{"compound": "polar orthorhombic (Pca21) Hf0.5Zr0.5O2 with Ga on 6.25% of the cation sites, Sc on 6.25% of the cation sites and compensating vacancies on 3.12% of the O sites", "system": "stress-free, one quasi-random Hf14Zr14Ga2Sc2O62 cell", "method": "r²SCAN", "remark": "not checked against measurements; a more distorted form of the stress-free polar phase is lower", "average ion-clamped dielectric constant ε_∞": 4.75}
{"compound": "single Al atom on a free-standing 1H-MoS₂ sheet one layer thick, with one S vacancy on its upper face, stretched 2% biaxially", "method": "rev-vdW-DF2 on r²SCAN+rVV10 geometries", "remark": "the same calculation in r2SCAN+rVV10 missed its lab check", "adsorption energy at the most stable site, relative to the isolated atom (positive = bound) [eV]": 2.77, "E_TS − E_free atom for penetration through the sheet [eV]": 0.42, "energy of the most strongly bound site measured from the adatom state on the pristine sheet [eV]": -0.97, "E_TS for penetration vs. adatom on the pristine sheet [eV]": 2.22}
{"compound": "amorphous mixed oxide of indium, gallium and zinc in the atomic proportions 1:1:2", "system": "O atom (bonded to 1 In, 1 Ga and 2 Zn; 3.07 Å from the defect) at an O vacancy (charge 0; the missing O was bonded to 1 In and 2 Ga; nearest metals Ga at 1.5 Å, Ga at 1.6 Å, In at 2.3 Å, Zn at 3.1 Å and Ga at 3.4 Å)", "method": "HSE06 on r²SCAN geometries", "remark": "such values missed their lab check; a learned potential made the glass", "nuclear quadrupole coupling constant C_Q of ¹⁷O [MHz]": -2.21}
{"compound": "V_N near the Si₄O₅N₂/Si(001) interface", "system": "1.9 Å deep in the a-Si₄O₅N₂ layer measured from interface 2, bonded to 3 Si", "method": "HSE06", "remark": "one site in one model; one charge is only metastable; the defect moves or rebonds away from this site; this method missed its lab check", "ε(+1/-1) − E_VBM, Si [eV]": 1.62, "energy from the +1/-1 defect level up to the conduction band minimum of silicon [eV]": -0.50, "+1/-1 CTL referenced to the VBM of amorphous Si₄O₅N₂ [eV]": 3.89, "trap depth below the conduction band of amorphous Si₄O₅N₂, +1/-1 transition [eV]": 2.11}
{"compound": "RuSi (ruthenium silicide)", "space_group": "Pm3̄m", "system": "V_Ru–F complex, 3 Si and 1 Ru around the fluorine atom", "method": "r²SCAN", "remark": "not checked against measurements", "interstitial F–vacancy binding energy without zero-point correction (positive = attractive) [eV]": 2.70, "interstitial F–vacancy binding energy including zero-point energy (positive = attractive) [eV]": 2.73}
{"compound": "AlN", "space_group": "P63mc", "system": "recoiling Al atom, wurtzite structure, bonded to 4 N, 192-atom cell at 0 K, kicked along [0.91 -0.22 -0.69 -1], 48° from pointing at a bonded neighbour, on a line that passes 0.9 Å from the N atom 4.3 Å ahead, one trajectory after a recoil of 42.8 eV", "method": "RPBE on r²SCAN geometries", "remark": "not checked against measurements", "max. PE over trajectory frames (perfect lattice taken as zero) [eV]": 30.93}
{"compound": "bare m-HfO₂(1̄11) surface", "system": "ordered monolayer of the sulfonic acid C4H10O3S (R-SO3H → RSO3* + H*, R = butyl, H* on a surface anion)", "method": "r²SCAN+rVV10 on rev-vdW-DF2 geometries", "remark": "this kind of calculation missed its lab check", "packing density with the lower energy per molecule (2.29 vs. 4.58) [molecules/nm²]": 2.29}
{"compound": "a 5-atom Ag cluster on Ag(111)", "system": "unreacted with the surface", "method": "PBEsol", "remark": "the same calculation in r2SCAN+rVV10 missed its lab check", "energy of the heaped or upright form less the flat-lying form [eV]": 0.35}